Simulation summary

* ULi3O4 [I4/mmm]: PBEsol0 highest spin moment of any atom 0.814 μB